Simulation summary

Compound & Space group & measured & Functional & Result \\
\hline
MgRh2Cu & C2/m & - & r2SCAN & R(450 nm) 59 %; R(550 nm) 65 %; R(633 nm) 66 %; R(650 nm) 66 % \\
MoFeSr3O7 & I4mm, no. 107 & - & r2SCAN+U & effective hole mass parallel to the ab plane 1.0 m_0 \\
La$_{2}$Ir$_{5}$Ge$_{4}$ & Fmmm & - & r2SCAN & R(450 nm) 43 %; R(550 nm) 48 %; R(633 nm) 53 %; R(650 nm) 55 % \\
Cm$_{2}$Cu$_{2}$I & P$\bar{6}$m2 & - & r2SCAN+rVV10 & I 5p orbital occupancy per atom 5.2; E$_{F}$-referenced center of mass of the occupied I 5p partial DOS -5.03 eV \\
TlBi$_{2}$Cl$_{7}$ & P$\bar{1}$ & - & r2SCAN+rVV10 & m$_{e}$* (20° from [1$\bar{1}$$\bar{1}$]) 0.71 m_0; m$_{e}$* (21° from [110]) 1.6 m_0; m$_{e}$* (15° from [1$\bar{1}$1]) 4.9 m_0 \\
IrHgIn3 & Pm-3m & - & r2SCAN & Drude plasma energy ħΩ_p 2.80 eV; v$_{F}$,rms 5.84 ×10⁵ m/s; electrical resistivity times electron MFP 43.8 ×10⁻¹⁶ Ω m² \\
Mg$_{8}$CoSn$_{2}$ & C2/m & - & r2SCAN & Co 3d orbital occupancy per atom 8.1; E$_{F}$-referenced center of mass of the occupied Co 3d partial DOS -1.93 eV; Sn 5s orbital occupancy per atom 1.8; E$_{F}$-referenced center of mass of the occupied Sn 5s partial DOS -7.66 eV; Sn 5p orbital occupancy per atom 4.4; E$_{F}$-referenced center of mass of the occupied Sn 5p partial DOS -2.79 eV \\
Ba$_{3}$YPd$_{2}$O$_{9}$ & P6$_{3}$/mmc & - & r2SCAN & O 2p orbital occupancy per atom 5.0; E$_{F}$-referenced center of mass of the occupied O 2p partial DOS -2.13 eV \\
Pd$_{5}$CuAl$_{6}$ & Cmmm & - & r2SCAN & real part of the dielectric constant at a wavelength of 633 nm -5.8; imaginary part of the dielectric function at 633 nm 2.9 \\
CeMg$_{5}$Ru$_{2}$ & P4$_{2}$/ncm & - & r2SCAN & theoretical electronic band gap 0.00 eV \\
Hf2RuIr & Cmcm & - & r2SCAN & shear modulus μ 67.7 GPa; E 183 GPa; Poisson's ratio σ 0.35; ρ 15.5 g/cm3; hydrostatic bulk modulus 207 GPa; universal anisotropy index A^U 1.4 \\
Li7VN4 & P42/nmc & - & r2SCAN + SOC & valence-band spin splitting Δ$_{v}$ 0.00 meV; spin-splitting coefficient α$_{VB}$ 0.00 eV Å; spin-orbit-induced spin splitting in the conduction band 0.00 meV; spin-splitting coefficient α for conduction electrons 0.00 eV Å \\
Nb$_{5}$Te$_{8}$ & P312 & - & r2SCAN+rVV10 & density of states at the Fermi level 0.31 per eV per atom \\
2H-tungsten(IV) selenide & - & band gap = 1.2 eV (2H, bulk, indirect) & HSE06 & theoretical electronic band gap 1.50 eV \\
MgRuSb & Pnma & - & r2SCAN & nearest-neighbour Ru–Sb distance 2.59 Å; nearest-neighbour Mg–Ru distance 2.81 Å \\
Sr$_{2}$GaSn & P2$_{1}$/m & - & r2SCAN & bulk modulus K 35 GPa \\